Computed values

With HSEsol, we obtain for CrN in I4/mmm, No. 139 a maximum atom-resolved spin moment of 2.385 μ_B. Experiment gives CrN (phase not stated) an ordered moment of 2.36 μB (for Cr, 4.2 K, low-temperature distorted phase, neutron diffraction). Calculations on BeO in F-43m, No. 216 with MACE-MPA-0 (machine-learned potential) yield a ΔH_f of -2.9 eV/atom. As measured, BeO (P63mc) has a formation enthalpy of -608 kJ/mol (298 K). With PBE+D3(BJ), we obtain for TiAsCl in P3m1, No. 156 (-0.5% biaxial strain in the (0001) plane) a computed E_gap of 0.4 eV. With DFT (PBE), we obtain for stishovite (SiO2) in P42/mnm, No. 136 (+2.4% uniaxial strain along [110], other dimensions held) a ΔE vs. the undeformed cell of 7.094 meV atom⁻¹ and a uniaxial tensile stress (negative in compression) of 11.91 GPa. Calculations on Cs2AuBiBr6 in P4/mmm, No. 123 (at 3 GPa) with SevenNet-l3i5 (machine-learned potential) yield an average volume per atom of 34 Å3/atom. Calculations on Si7C in P3m1 (-0.8% uniaxial strain along [11-20]) with PW91 yield a density of states at the Fermi energy of 0.087 states/eV per atom. With DFT-LDA, we obtain for CdSn5S6 in Pm (-0.75% biaxial strain in the (010) plane) a CBM effective mass of 0.40 mₑ. With r2SCAN meta-GGA, we obtain for K2ThF6 in P-62m, No. 189 a low-frequency dielectric constant of 8.